Within DFT-LDA, β-SiC is found to have a maximum phonon frequency at Γ with the non-analytical term correction of 973 cm⁻¹ and an ω<sub>LO</sub>(q → 0) of 973 cm⁻¹. In experiments on it, the zone-centre LO phonon is 972 cm⁻¹ (cubic). Within r2SCAN0, rock-salt NaF in Fm-3m is found to have a maximum phonon frequency at Γ with the non-analytical term correction of 431 cm⁻¹ and an ω<sub>LO</sub>(q → 0) of 431 cm⁻¹. In experiments on it, the zone-centre LO phonon is 418 cm⁻¹ (cubic). monoclinic CuO in C2/c, no. 15 was studied in HSE06+D3, where its maximum phonon frequency at Γ with the non-analytical term correction equals 682 cm⁻¹. 3R-FeCuO<sub>2</sub> was studied in GGA-PBEsol (remark: the same as without the splitting, since it is a metal in PBEsol), where its maximum phonon frequency at Γ with the non-analytical term correction equals 679 cm⁻¹. cubic ZrO<sub>2</sub> in Fm-3m, no. 225 was studied in PBE+D3, where its maximum phonon frequency at Γ with the non-analytical term correction equals 645 cm⁻¹ and its ω<sub>LO</sub>(q → 0) equals 645 cm⁻¹. Experiment gives ZrO2 (Fm-3m) a zone-centre LO phonon of 680 cm⁻¹ (fluorite). Within revPBE+D3, SbSeI in Pnma, no. 62 is found to have a maximum phonon frequency at Γ with the non-analytical term correction of 212 cm⁻¹. zinc-blende BP was studied in PBE+D3, where its maximum phonon frequency at Γ with the non-analytical term correction equals 828 cm⁻¹ and its ω<sub>LO</sub>(q → 0) equals 828 cm⁻¹. When BP (F-43m) is measured, the zone-centre LO phonon is 102 meV. Within revPBE, corundum-type Mg4Ta2O9 in P-3c1 is found to have a maximum phonon frequency at Γ with the non-analytical term correction of 776 cm⁻¹. Within HSEsol, B3 AlP is found to have a maximum phonon frequency at Γ with the non-analytical term correction of 509 cm⁻¹ and an ω<sub>LO</sub>(q → 0) of 509 cm⁻¹. In experiments on it, the zone-centre LO phonon is 62.1 meV, or 501 cm⁻¹ (zincblende). Within PBE0, rutile MgF2 in P42/mnm is found to have a maximum phonon frequency at Γ with the non-analytical term correction of 617 cm⁻¹. B1 LiBr was studied in r2SCANh, where its maximum phonon frequency at Γ with the non-analytical term correction equals 336 cm⁻¹ and its ω<sub>LO</sub>(q → 0) equals 336 cm⁻¹. Experimentally, it has a zone-centre LO phonon of 325 cm⁻¹ (NaCl type, infrared reflectivity oscillator fit). rock-salt AgBr in Fm-3m, no. 225 was studied in HSE, where its maximum phonon frequency at Γ with the non-analytical term correction equals 122 cm⁻¹ and its ω<sub>LO</sub>(q → 0) equals 122 cm⁻¹. Experiment gives it a zone-centre LO phonon of 132 cm⁻¹. Within GGA-PBE, rutile ZnF<sub>2</sub> is found to have a maximum phonon frequency at Γ with the non-analytical term correction of 480 cm⁻¹.